Simulation summary

With r2SCAN+rVV10, we obtain for cesium lanthanum zinc telluride (CsLaZnTe3) (Cmcm, #63) a mean Bader basin volume V_Bader of Cs of 39.9 Å³, a mean Bader basin volume V_Bader of La of 23.1 Å³, a mean Bader basin volume V_Bader of Zn of 17.3 Å³ and a mean Bader basin volume V_Bader of Te of 49.6 Å³.
Calculations on the Y-Sc-Ag compound Y4ScAg (P4/mmm, #123) with r²SCAN yield a mean Bader basin volume V_Bader of Y of 25.7 Å³, a mean Bader basin volume V_Bader of Sc of 34.2 Å³ and a mean Bader basin volume V_Bader of Ag of 32.9 Å³.
Calculations on lanthanum nickel gold arsenide (La2Ni4AuAs3) (P-4m2, #115) with r²SCAN yield a mean Bader basin volume V_Bader of La of 20.4 Å³, a mean Bader basin volume V_Bader of Ni of 13.3 Å³, a mean Bader basin volume V_Bader of Au of 20.5 Å³ and a mean Bader basin volume V_Bader of As of 19.7 Å³.
Calculations on Y2Ga3Al (Fmmm) with r²SCAN yield a mean Bader basin volume V_Bader of Y of 17.1 Å³, a mean Bader basin volume V_Bader of Ga of 25.9 Å³ and a mean Bader basin volume V_Bader of Al of 14.9 Å³.
Calculations on the Mg-Ir-Ga compound MgIrGa3 (P2_1/m, #11) with r²SCAN yield a mean Bader basin volume V_Bader of Mg of 7.2 Å³, a mean Bader basin volume V_Bader of Ir of 23.9 Å³ and a mean Bader basin volume V_Bader of Ga of 17.8 Å³.
Calculations on the In-Sn-Bi compound In16Sn12Bi (Cm, #8) with r²SCAN yield a mean Bader basin volume V_Bader of In of 27.3 Å³, a mean Bader basin volume V_Bader of Sn of 30.1 Å³ and a mean Bader basin volume V_Bader of Bi of 34.5 Å³.
Calculations on AcOsAl4Si2 (P4/mmm) with r²SCAN yield a mean Bader basin volume V_Bader of Ac of 24.2 Å³, a mean Bader basin volume V_Bader of Os of 41.7 Å³, a mean Bader basin volume V_Bader of Al of 8.0 Å³ and a mean Bader basin volume V_Bader of Si of 27.1 Å³.
With r²SCAN, we obtain for MnAu5 (P-62m) a mean Bader basin volume V_Bader of Mn of 11.2 Å³ and a mean Bader basin volume V_Bader of Au of 18.5 Å³.
With r²SCAN, we obtain for La3Ag4Sn4 (Immm) a mean Bader basin volume V_Bader of La of 24.1 Å³, a mean Bader basin volume V_Bader of Ag of 22.4 Å³ and a mean Bader basin volume V_Bader of Sn of 29.3 Å³.
With r²SCAN, we obtain for the Hf-Zn-Sn compound Hf6ZnSn2 (P-62m, #189) a mean Bader basin volume V_Bader of Hf of 18.5 Å³, a mean Bader basin volume V_Bader of Zn of 21.2 Å³ and a mean Bader basin volume V_Bader of Sn of 29.4 Å³.
Calculations on thallium gold thorium telluride (TlAuThTe3) (Cmcm, #63) with r2SCAN+rVV10 yield a mean Bader basin volume V_Bader of Tl of 30.3 Å³, a mean Bader basin volume V_Bader of Au of 25.7 Å³, a mean Bader basin volume V_Bader of Th of 23.1 Å³ and a mean Bader basin volume V_Bader of Te of 37.7 Å³.
With r²SCAN, we obtain for Y3Cu5 (Cmcm) a mean Bader basin volume V_Bader of Y of 16.6 Å³ and a mean Bader basin volume V_Bader of Cu of 20.0 Å³.
Calculations on C2H6N4S (P-1, #2) with r2SCAN+rVV10 yield a mean Bader basin volume V_Bader of C of 7.8 Å³, a mean Bader basin volume V_Bader of H of 3.2 Å³, a mean Bader basin volume V_Bader of N of 17.3 Å³ and a mean Bader basin volume V_Bader of S of 30.7 Å³.
Calculations on the Rh-Pd-Cu-Sn compound RhPdCuSn (F-43m, #216) with r²SCAN yield a mean Bader basin volume V_Bader of Rh of 16.9 Å³, a mean Bader basin volume V_Bader of Pd of 16.3 Å³, a mean Bader basin volume V_Bader of Cu of 11.5 Å³ and a mean Bader basin volume V_Bader of Sn of 15.1 Å³.
With r2SCAN+U, we obtain for lanthanum copper palladium oxide (La2CuPdO6) (P2_1/c, #14) a mean Bader basin volume V_Bader of La of 17.5 Å³, a mean Bader basin volume V_Bader of Cu of 8.4 Å³, a mean Bader basin volume V_Bader of Pd of 10.7 Å³ and a mean Bader basin volume V_Bader of O of 11.7 Å³.
Calculations on magnesium ruthenium silicide (MgRu5Si4) (P4/mmm, #123) with r²SCAN yield a mean Bader basin volume V_Bader of Mg of 5.1 Å³, a mean Bader basin volume V_Bader of Ru of 17.1 Å³ and a mean Bader basin volume V_Bader of Si of 9.5 Å³.